Calculated properties

Crystal; Symmetry; Case; Functional; Remark; Result
4H-SiC; P63mc; N on C's site next to a vacancy of Si, on the hexagonal site of C and the quasi-cubic site of Si, net spin 1 μB at charge 0 and 2 μB at charge -1; DFT-r2SCAN; "may be a broken-symmetry spin state; this method missed its lab check"; "charge-state transition level (0/−1) referenced to the VBM 1.03 eV; charge-state transition level (0/−1) under the CBM 1.57 eV"
(001)-oriented anatase TiO2 after surface hydroxylation (4.7 × 10¹⁴ terminal OH groups/cm²); -; "C atom (in C2H4O; bonded to 3 H and C) of reacted MeCHO (turned into C2H5O2 (with OH from the slab, on Ti)), adsorbate coverage of 0.78 per nm²"; r2SCAN ΔSCF on r2SCAN+rVV10 geometries; "the real surface's full reconstruction is left out; other products may be lower"; E_B(C 1s) (adsorbate-free surface E_vac = 0, calibrated to one experimental line) 290.13 eV
Al(CH3)3_ad → Al(CH3)2_ad + CH3_ad on Ti-precovered Al3Ti(110) (Al-term., 17.9 Ti_ad/nm²); -; surface cell area 1.4 nm²; harmonic transition-state theory on RPBE//rev-vdW-DF2; "the surface itself rearranges; the program warned about an electronic state; the layer rearranges into a lower form than its reference; no saddle was found on the path"; log10(k_rev/s⁻¹) at 300 °C, per site at unit coverages 1.2
3C-gallium phosphide; -; Te–vacancy defect pair (Te_{P}–V_{Ga}), charge -1, spin 1/2, about Cs symmetry, nucleus: Ga with 4 P at 2.35 to 2.38 Å, 2.35 Å from the atom with the most spin; DFT-HSE06; the isotropic part lacks core polarization; "smallest-magnitude principal value of the ⁶⁹Ga hyperfine tensor -45.2 MHz; intermediate-magnitude principal value of the ⁶⁹Ga hyperfine tensor -47.8 MHz; principal value of A(⁶⁹Ga) with the greatest magnitude -51.0 MHz"
the sublimation Mn2(C7H12N3)2(C5H5)2(s) → Mn2(C7H12N3)2(C5H5)2(g) (C7H12N3 has SMILES C1CN=C2[N-]CCCN2C1); -; molecular crystal, space group P-1, 1 formula unit per primitive cell; rev-vdW-DF2; "this method missed its lab check on differences between like compounds; probably too high, as the crystal has no thermal expansion or disorder; the crystal's bond lengths may be wrong, to judge by measurements; a very soft mode may overstate the entropy and pressure"; molar sublimation entropy Δ_subS_m(298 K, 1 bar) 279 J/(mol K)
Tb-substituted m-phase HfO2 (P21/c) with a Tb cation fraction of 18.8% and a compensating O-vacancy fraction of 4.69%; -; unstressed, disorder represented by a single Hf26Tb6O61 quasirandom cell; r2SCAN+rVV10; not checked against measurements; "arithmetic mean of the Voigt and Reuss bulk moduli 186 GPa; arithmetic mean of the Voigt and Reuss shear moduli 88 GPa"
sinoite (disilicon dinitride oxide); -; Sb dopant on a Si site (Sb_{Si}), M_tot = 0 μ_B at q = +1, M_tot = 1 μ_B at q = 0; DD-r2SCAN; such values missed their lab check; "spectral width of the emission at T = 0 K (e⁻ capture, initial q = +1) 0.52 eV; luminescence band width at 0 K for capture of a hole by the defect with charge 0 0.63 eV"
oxygen in-diffusion at Ru(10-11); -; 1.5 × 10¹⁴ O atoms/cm², from the preferred adsorption site to the preferred site up to 2.15 Å below the surface; BEEF-vdW on rescaled rev-vdW-DF2 geometries; the same calculation in rev-vdW-DF2 missed its lab check; E_a (overall, without ZPE) 3.11 eV
2H-aluminum nitride; -; Be–vacancy defect pair (Be_{Al}–V_{Al}), M_tot = 0 μ_B at q = -2, M_tot = 1 μ_B at q = -3; HISS; "the spin is unsure; may be a broken-symmetry spin state; the pair isn't bound at some charges; the carrier's state changes on the way, so the curve is extrapolated; from an extrapolated curve; such barriers missed their lab check, and real ones can be far lower"; E_b,n (classical, CC diagram, q = -2 before capture) 1.53 eV
amorphous In-Ga-Zn-O (In:Ga:Zn = 1:4:1); -; O atom (bonded to 2 In and 1 Ga at 1.86 to 2.16 Å), sample 7, generated by quenching, no defect introduced; LAK on r2SCAN geometries; "such values missed their lab check; a learned potential made the glass"; ¹⁷O quadrupole coupling C_Q (eQV_zz/h) 5.11 MHz
AlH3(N(CH3)3)* → AlH3* + N(CH3)3* on Mo(110) precovered with 5.3 Br per nm²; -; surface cell area 1.12 nm²; RPBE//rev-vdW-DF2; "the layer rearranges into a higher form than its reference, and a lower one may exist; the clean surface was searched harder than the layer; only an estimate, as no saddle converged"; ΔE_TS relative to the clean surface (gas-phase reference for both) 0.87 eV
amorphous Ga-Zn mixed oxide with a molar Ga-to-Zn ratio of 1:2; -; Zn atom (bonded to 5 O at 1.98 to 2.25 Å), sample 6, generated by quenching, no defect introduced; r2SCAN with semicore states; "such values missed their lab check; a learned potential made the glass"; C_Q(⁶⁷Zn) 11.7 MHz
divanadium nitride; P-31m; Hf diffusion via vacancies, on the V sublattice, in a pair with one V vacancy; DFT-r2SCAN; -; "Bader charge of Hf in the lowest-energy configuration 1.37 e; magnetic moment of the hafnium atom in the minimum-energy configuration 0 Bohr magnetons; ground-state relaxation volume 4.1 Å³; shortest Hf–N interatomic distance in the most stable configuration 2.06 angstrom"
amorphous In-Zn mixed oxide with a molar In-to-Zn ratio of 1:1; -; O atom (bonded to 2 In and 2 Zn at 2.01 to 2.28 Å), sample 6, generated by quenching, no defect introduced; LAK on r2SCAN geometries; "such values missed their lab check; a learned potential made the glass"; ¹⁷O quadrupole coupling C_Q (eQV_zz/h) 1.51 MHz
heavily In-doped Si3Ge (P-4m2) with 0.521% substitution on the Si sublattice (1.9×10²⁰ cm⁻³); -; ordered alloy, periodic neutral dopants, site beside 2 Si and 2 Ge, undoped r2SCAN lattice, site symmetry mm2, no SOC; LAK on r2SCAN geometries; "not checked against measurements; another form is close in energy, and other methods may prefer it"; "doping shift ΔE_v of the lowest-energy component of the split VB edge -0.179 eV; share of the valence-band-edge spectral weight in the lowest split level 21 %; energy shift upon doping of the second-lowest component of the split valence band maximum 0.087 eV; share of the valence-band-edge spectral weight in the second-lowest split level 77 %"
the product complex of the gas-phase reaction Ru(cyclo[CHCHCHCHN])(EtCp) + Si(O)(OSiH3)3 → Ru(cyclo[C(CHCH3)CHCHCHCH])(cyclo[CHCHCHCHN]) + Si(OH)(OSiH3)3; -; "doublet; second reactant: a molecular model of a non-bridging oxygen, which is an Si-O radical; surface modeled: silica"; PW6B95-D3(BJ)//ωB97X-D3(BJ); not checked against measurements; enthalpy minus the summed enthalpies of the isolated reactants, all at 298 K -190.4 kJ mol⁻¹
amorphous Ga-Zn mixed oxide with a molar Ga-to-Zn ratio of 1:5; -; "O atom (bonded to 4 Zn; 3.46 Å from the defect) at interstitial H (charge -1; as a hydroxyl; nearest metals Zn at 2.2 Å, Zn at 2.3 Å, Zn at 2.3 Å, Zn at 2.4 Å and Zn at 2.5 Å)"; LAK on r2SCAN geometries; "such values missed their lab check; a learned potential made the glass; it may ionize in a larger cell; metals trap two of the electrons, and in HSE06 such forms are almost never as stable as charge +1"; ¹⁷O quadrupole coupling C_Q (eQV_zz/h) 3.60 MHz
pristine amorphous HfO2 surface; -; ligand transfer O* + MoF6 → O-MoF5* + F*, which hands F to a top Hf atom (originally bonded to 5 O), 1.19 nm² surface cell; ωB97M-V//r2SCAN+rVV10; "not checked against measurements; a barrierless path may exist; a higher saddle may lie on the way; one patch of a glass that a learned potential made; the saddle may be that of another motion"; "forward activation barrier starting from the adsorbed reactant 0.00 eV; transition-state energy vs. reactants at infinite separation -2.97 eV; reverse reaction barrier 0.47 eV; overall barrier height, max(E_j − E_i) for state j after state i 0.00 eV"
GaSb (110) surface, no adsorbates; -; "etch step (*Br)(*SbH)GaBr2 → the surface without it + GaBr3(g) (GaBr3 leaving; once the site has reacted with 3 HBr), 1.58 nm² surface cell"; RPBE//r2SCAN+rVV10; not checked against measurements; net reaction energy after product desorption 0.34 eV
MgZnO2 (Pmc21) with 6.25% of the Zn sites occupied by Nb (1.3×10²¹ cm⁻³); -; ordered alloy, periodic dopants in charge state q = 0, undoped lattice parameters from r2SCAN, w/o SOC; LAK on r2SCAN geometries; not checked against measurements; "average energy of the spin-minority Nb d-derived level within the conduction band, referenced to the valence-band maximum 5.75 eV; lowest energy of the minority-spin Nb d-like level lying in the conduction band, measured from the valence-band maximum 5.47 eV; top of the minority-spin Nb d level in the conduction band above the valence band edge 6.37 eV; filling fraction of the minority-spin Nb d level resonant with the conduction band 0.0 %; share on Nb of the minority-spin Nb d level in the conduction band 60 %"
bare MgO(100); -; reaction Mg* + 2 HCl(g) + DME(g) → Mg vacancy holding 2 H + MgCl2(DME)(g) (DME = 1,2-dimethoxyethane) at a top Mg atom (originally bonded to 5 O), 1.41 nm² cell; RPBE//r2SCAN+rVV10; not checked against measurements; overall reaction energy per removed atom -0.42 eV
amorphous InGaZnO4; -; "Zn atom (bonded to 3 O; to 4 O without the defect; 1.82 Å from the defect) at an O vacancy holding one H (charge -1; as H on metal; the missing O was bonded to 1 Ga and 3 Zn; nearest metals Zn at 1.6 Å, Zn at 1.8 Å, Ga at 1.9 Å, Zn at 2.0 Å and In at 3.4 Å)"; DFT-r2SCAN; "not checked against measurements; a learned potential made the glass; metals trap two of the electrons, and in HSE06 such forms are almost never as stable as charge +1; without the cell's charged background, about 0.2 eV higher per unit of positive charge; with the core hole its sign may differ"; "initial-state Zn 1s core-level binding energy shift relative to the Zn average in the defect-free film 0.84 eV; initial-state Zn 1s core-level shift (CLS) from the same atom's binding energy in the pristine structure 0.65 eV"
pristine W(110); -; "C atom (in C2H6Ga; bonded to 3 H and Ga) of the adsorbed product of the step GaMe3 → GaMe2* + Me*, adsorbate coverage of 0.88 per nm²"; r2SCAN ΔSCF on r2SCAN+rVV10 geometries; "not checked against measurements; the product may have lower forms"; "chemical shift ΔE_b of the C 1s core level, vacuum-referenced by adding the adsorbate-free surface's work function, relative to C bound to 3 H and Ga in an isolated Ga(CH3)3 molecule -1.24 eV; initial-state part of the C 1s shift (relative to C bonded to 3 H and Ga in gaseous GaMe3, after adding the adsorbate-free surface's work function) 1.10 eV; final-state (screening) part of the C 1s shift (relative to C bonded to 3 H and Ga in gaseous GaMe3, after adding the adsorbate-free surface's work function) -2.34 eV"
vapor-phase oxidative addition (OA) step PtCl2(CO)2 + HBr → PtHBrCl2(CO)2; -; -; ωB97M-V//ωB97X-D3(BJ); -; "Eckart tunneling coefficient of the highest-lying transition state at 100 °C 1.3; Eckart tunneling coefficient of the highest-lying transition state at 200 °C 1.2; Eckart tunneling coefficient of the highest-lying transition state at 300 °C 1.1; Eckart tunneling coefficient of the highest-lying transition state at 400 °C 1.1"
ordered Hf0.5Zr0.5O2; P21; Cr at an interstitial site (Cr_{i}), ordered alloy, chemical potentials referenced to the elemental phases; rev-vdW-DF2 with HSE06 band edges; "a lower state may be missing; not checked against measurements"; "formation energy with the Fermi level at midgap 2.48 eV; lowest-formation-energy charge state at midgap 3 e"
atomic Cl adsorbed on Ru/Si-terminated CsCl-type RuSi(110) precovered with 3.1 Cl per nm²; -; surface cell area 0.97 nm²; r2SCAN+rVV10//rev-vdW-DF2; the same calculation in rev-vdW-DF2 missed its lab check on clean surfaces; "surface binding energy of the adsorbate, E_b (negative if bound) -3.31 eV; ΔE_ads relative to the clean surface (positive = weaker adsorption) -0.24 eV"
amorphous In-Ga-Zn oxide (In:Ga:Zn = 10:1:1); -; "In atom (with a share of the trapped electrons; neighbours O at 2.05, 2.23, 2.28, 2.41 and 2.53 Å; nearest metal In at 2.75 Å; 2.81 Å from the defect) at an O vacancy holding one H (charge -1; as H on metal; the missing O was bonded to 4 In; nearest metals In at 2.0 Å, In at 2.4 Å, Zn at 2.6 Å, In at 2.8 Å and In at 2.8 Å)"; LAK on r2SCAN geometries; "such values missed their lab check, which had only other elements; a learned potential made the glass; it may ionize in a larger cell; metals trap two of the electrons, and in HSE06 such forms are almost never as stable as charge +1; includes a lasting rearrangement of the glass"; "¹¹⁵In nuclear quadrupole coupling constant (C_Q) -435 MHz; electric field gradient asymmetry parameter 0.20"
tetragonal SrTiO3; I4/mcm; Re on Ti's site, charge +3, atom: Ti with 6 O at 1.92 to 2.00 Å, 5.5 Å from the defect; PBEsol ΔSCF on r2SCAN geometries; such values missed their lab check, which had only other elements; Ti 2p binding energy shift with respect to the pristine bulk 0.10 eV
beta-Si3N4; P63/m; interstitial Al, charge +3; HSE06 (partly with r2SCAN force constants) + T-matrix; "not checked against measurements; the defect's scattering is probably a little low; a charged defect's resonance can depend on the cell's size; this method makes the pure crystal's conductivity far too high"; ν_res, lowest resonant scattering frequency of phonons, sharp or broad, from phase shifts 3.9 THz
iridium monosilicide; Pnma; Au diffusion via vacancies, substitutional on the Si site, paired with a Si vacancy, b < a < c setting; RPBE on r2SCAN geometries; the same calculation in r2SCAN missed its lab check; E_a for diffusion at constant c_v 0.42 eV
hydroxylated α-Al2O3 substrate, (0001) face, bridging OH site density 15.3 nm⁻²; -; reaction O-H* + VOCl3 → O-VOCl2* + HCl (first ligand exchange), 1.37 nm² surface cell; RPBE//r2SCAN+rVV10; "r2SCAN+rVV10 missed its lab check on barriers; a higher saddle may lie on the way; the saddle covers only a later part of the step"; "E_a (relative to the path's starting point) 0.17 eV; saddle-point energy relative to the separated reactants 0.62 eV"
surface reaction SiBrI(a) → SiI(a) + Br(a) on the Si termination of HfSi(210) (unit cell axes b < c < a); -; -; rev-vdW-DF2; -; "d(Br–Si) at the transition state for the bond being cleaved 3.18 angstrom; imaginary frequency of the transition state (magnitude, rigid slab) 77 cm^-1; total net Bader charge of the adsorbed species in the TS geometry -0.84 e; ZPE correction to the forward barrier -0.01 eV"